First-principles data

- rhodium silicide(100) [Pnma, #62], outer planes as cut: Rh2/Si/Si/Rh2 at depths of 0.0/1.0/1.8/2.8 Å, axes: 5.6 × 3.1 × 6.4 Å: rev-vdW-DF2 (remark: not checked against measurements) work function 4.78 eV
- palladium silicide(101̄1) [P6̄2m, #189], outer planes as cut: PdSi/Si/Pd/Pd at depths of 0.0/0.5/0.7/1.2 Å: r2SCAN+rVV10//rev-vdW-DF2 (remark: not checked against measurements) work function 4.81 eV; vs experimental value: Pd2Si (P-62m): work function 5.1 eV
- WAl₅(101̄2) [P6₃22, #182], outer planes as cut: Al2/AlW/Al2/AlW at depths of 0.0/0.5/1.0/1.5 Å: rev-vdW-DF2 (remark: not checked against measurements) work function 4.29 eV
- molybdenum(701) [Im3̄m, #229], unreconstructed, vicinal to (100): LDA on rescaled PBEsol geometries (remark: not checked against measurements) work function 4.18 eV; vs experimental value: Mo (bcc, Im-3m): work function 4.27 eV
- zirconium disilicide(130) [Cmcm, #63], outer planes as cut: Si/Si/ZrSi/Si at depths of 0.0/1.5/1.7/2.7 Å, axes: 3.7 × 14.8 × 3.7 Å: optB88-vdW//rev-vdW-DF2 (remark: not checked against measurements; the surface reconstructs far from this termination) work function 4.47 eV; vs experimental value: ZrSi2 (Cmcm): work function 3.9 eV (approximate mid-value of reported values)
- Ta [Im-3m], (9 9 -2) surface, unreconstructed, vicinal to (110): r2SCAN+rVV10 on rescaled PBEsol geometries (remark: not checked against measurements) work function 4.58 eV
- titanium monosilicide(101) [Pnma, #62], outer planes as cut: Si/TiSi/Ti/Ti at depths of 0.0/0.4/1.4/1.8 Å, axes: 6.5 × 3.6 × 5.0 Å: rev-vdW-DF2 (remark: not checked against measurements) work function 4.82 eV
- ScSi [Cmcm], (010) surface, outer planes as cut: Si/Sc/Sc/Si at depths of 0.0/0.6/2.8/3.3 Å, axes: 4.0 × 9.9 × 3.7 Å: RPBE//rev-vdW-DF2 (remark: not checked against measurements) work function 4.66 eV
- copper [Fm3̄m, #225], cleavage fracture along a (111) sheet of B_i defects, 4.52 B per nm² or 1 per 4 primitive cells of the plane, neutral cell, cut between atomic planes 2.06 Å apart, with B on the relaxed surface after cleaving: DFT (r2SCAN) work function (of the face with B) 4.66 eV
- CuAl(100) [C2/m, #12], outer planes as cut: Al/Al/Cu/AlCu at depths of 0.0/0.3/0.5/1.5 Å, axes: 12.1 × 4.1 × 6.9 Å: RPBE//rev-vdW-DF2 (remark: not checked against measurements) work function 4.17 eV
- ruthenium aluminide(501) [Pm3̄m, #221], unreconstructed, vicinal to Al-ended (100), lowest-energy edge termination in PBEsol at midway chemical potentials, whose least coordinated atom is Al with 6 neighbours, with 0.5 more Al atoms per period than the crystal and its terraces would have: r2SCAN+rVV10 on rescaled PBEsol geometries (remark: not checked against measurements) work function 3.67 eV
- Au(111) under 1.5% of biaxial tension: DFT (PBEsol) work function 5.20 eV
- Rh₂Si(012) [Pnma, #62], outer planes as cut: Si/Rh/Rh/Rh2 at depths of 0.0/0.2/0.3/0.9 Å, axes: 5.5 × 3.9 × 7.4 Å: r2SCAN+rVV10//rev-vdW-DF2 (remark: not checked against measurements) work function 4.84 eV
- nickel monoaluminide [Pm3̄m, #221], (4 4 1̄) face, unreconstructed, vicinal to (110), lowest-energy edge termination in PBEsol at midway chemical potentials, whose least coordinated atom is Al with 7 neighbours, with 0.5 more Al atoms per period than the crystal and its terraces would have: r2SCAN+rVV10 on rescaled PBEsol geometries (remark: not checked against measurements) work function 4.73 eV
- VAl3 [I4/mmm], (103) surface, outer planes as cut: V/Al/Al/Al at depths of 0.0/0.6/1.1/1.7 Å, axes: 3.8 × 3.8 × 8.3 Å: r2SCAN+rVV10//rev-vdW-DF2 (remark: not checked against measurements) work function 3.66 eV
- tantalum trialuminide(001) [I4/mmm, #139], outer planes as cut: Al2/AlTa/Al2/AlTa at depths of 0.0/2.1/4.3/6.4 Å, axes: 3.8 × 3.8 × 8.6 Å: rev-vdW-DF2 (remark: not checked against measurements) work function 4.40 eV; vs experimental value: Al3Ta (phase not stated): work function 3 eV (1500 K, approximate)